First-principles data

[HISS] Ga2ZnMgSr (space group I-4m2): near-Fermi-level density of states (DOS, window half-width ≈ 0.2 eV) = 0.373 states/eV per atom